GeSi₅ (Imm2, no. 44), +1% [001] uniaxial strain; GW (G₀W₀@PBE); calculated smallest direct gap: 1.590 eV